We ran r2SCAN+rVV10 on RuSn6Bi2 (P-62m) and found that its ΔHf is 0.0 eV/atom. We ran r2SCAN+rVV10 on SrGa2I4 (C2/m) and found that its effective electron mass in the b direction is 0.28 mₑ, its electron mass 8° off the c-axis is 0.42 mₑ and its effective mass of electrons at an angle of 8° to the normal of the (100) plane is 0.91 mₑ. When C12H10O2S2 (P2_1/c) is calculated with r2SCAN+rVV10, the me* at 3° from a is 2.0 mₑ, the effective electron mass in the b direction is 4.6 mₑ and the me* at 3° from the ab-plane normal is 7.9 mₑ. When Pt8Ga2Si (C2/m) is calculated with r2SCAN, the atomic volume is 15 Å³ per atom. When Cu2ZnGeTe3S (Cm) is calculated with r2SCAN+rVV10, the magnitude of the Zn quadrupole coupling constant is 4.74 MHz, the Zn NQR frequency ν_NQR (highest line) is 1.37 MHz, the main component Vzz of the EFG tensor at Ge is 2.38 ×10²¹ V/m², the EFG asymmetry parameter η at the Ge site is 0.67, the magnitude of the Ge quadrupole coupling constant is 11.3 MHz and the Ge NQR frequency ν_NQR (highest line) is 1.81 MHz. We ran r2SCAN on HfNb11 (Cmmm) and found that its density of states at the Fermi level is 1.40 per eV per atom. We ran r2SCAN+U on Mg2CrV3O8 (R-3) and found that its K0 is 180 GPa. When AuGe3Te4 (Amm2) is calculated with r2SCAN+rVV10, the Au 5d orbital occupancy per atom is 9.7, the occupied Au 5d band center relative to the Fermi level is -4.30 eV, the Ge 4s orbital occupancy per atom is 1.8, the occupied Ge 4s band center relative to the Fermi level is -7.72 eV, the Ge 4p orbital occupancy per atom is 2.3 and the Te 5s orbital occupancy per atom is 1.8.